DFT results

An In atom (bonded to 6 O; 2.50 Å from the defect) at interstitial H (charge -1; as H on metal; nearest metals Zn at 1.6 Å, Zn at 1.9 Å, In at 2.5 Å, Zn at 2.7 Å and In at 2.8 Å) in amorphous InGaZnO$_4$ generated with a cooling rate of 3 K/ps was studied in DFT-r2SCAN (remark: such values missed their lab check, which had only other elements; a learned potential made the glass; usually not the lowest form at this charge; includes a lasting rearrangement of the glass), where its quadrupole coupling C_Q of ¹¹⁵In equals 218 MHz and its field-gradient asymmetry η equals 0.63.